titanium diselenide [P6$_{3}$mc] was studied in r²SCAN+D3(BJ), where its length of lattice vector a equals 3.536 Å, its c equals 12.29 Å, its crystal density equals 5.134 g/cm3, its mean nearest-neighbor separation equals 2.546 Å, its smallest first-neighbour distance of selenium equals 2.544 Å and its maximum first-shell Se–neighbour separation r$_{max}$ equals 2.550 Å. In the lab, TiSe2 (hexagonal, P-3m1) shows a density of 5.26 g/cm³.
MgGaAlSe$_{3}$Te [P1] was studied in DFT (PBEsol), where its volume per atom equals 27 Å³ per atom.
Within MACE-MPA-0 (machine-learned potential), Ba4Sr6PdRh [Pmmm] is found to have a bulk elastic modulus of 15 GPa.
Within SevenNet-0+D3(BJ) (machine-learned potential), Sr$_{3}$VN$_{3}$ [Cmcm] is found to have a bulk elastic modulus of 63 GPa.
Within vdW-DF-C09, In2Al2NAs3 [P3m1] (on the lattice of In2Ga2NAs3) is found to have a density of states N(E) averaged over approximately E$_{F}$ ± 0.2 eV of 0.098 states/eV per atom.
Within rev-vdW-DF2, Ge3Cl2Br4 [P-3m1] is found to have a photon energy at which the absorption coefficient reaches 10 μm⁻¹ of 3.144 eV, a reflectance R at λ = 589 nm of 22.92 %, a n(589 nm) of 2.837, an absorption index k at 589 nm of 0.001, a n(193 nm) of 0.863 and an absorption index k at 193 nm of 2.159.
Within PBEsol+D3(BJ), cubic magnesium germanide is found to have an optical transition energy (median) of 2.841 eV.
C$_{5}$H$_{7}$N$_{11}$O$_{6}$ [P-1] was studied in rVV10 (remark: doubtful), where its hole effective mass m$_{h}$* harmonically averaged over directions equals 5.154 m_0.